compound; system; functional; remark; net s spin on the atom (in its PAW sphere) [electrons]
a-In–Ga–Zn–O with cation ratio In:Ga:Zn = 2:3:1; "H atom (neighbours Ga at 1.63 Å (which has 4 O), Ga at 2.00 Å (5 O); nearest O at 2.41 and 2.53 Å) at an O vacancy with one H 4.0 Å away (charge 0; as H on metal; the missing O was bonded to 2 In and 2 Ga; the metals nearest to the vacant site are In at 1.7 Å, Zn at 1.8 Å, Ga at 2.2 Å, Ga at 3.2 Å and Ga at 3.6 Å)"; HSE06 on r2SCAN geometries; "a learned potential made the glass; it may ionize in a larger cell; this form is never the stable one in HSE06"; 0.007
amorphous InGaZnO4 of low density (5.24 g/cm³); "H atom (neighbours Zn at 1.71 Å (which has 3 O), Zn at 1.73 Å (4 O); nearest O at 2.89 and 2.97 Å) at an O vacancy holding one H (charge 0; as H on metal; the missing O was bonded to 2 In and 2 Zn; nearest metals Zn at 1.8 Å, Zn at 2.0 Å, Ga at 3.3 Å, In at 3.3 Å and In at 3.4 Å)"; HSE06 on r2SCAN geometries; "a learned potential made the glass; it may ionize in a larger cell; this form is never the stable one in HSE06"; 0.003